Simulation summary

silicon (Fd-3m) (in shear on (110) along [001], other stresses relaxed) was studied in r²SCAN, where its d_min(Si–Si) at peak stress (neighbor pairs of the unstrained lattice) equals 2.3 Å and its longest Si–Si bond length at peak stress (bonds as defined in the unstrained crystal) equals 2.58 Å.

Within r²SCAN, the [010]-tilt symmetric (104) grain boundary in WSi2 (C11b structure) is found to have a closest Si-Si approach of 2.35 Å, a minimum Si–W separation of 2.31 Å and a closest W-W approach of 3.01 Å.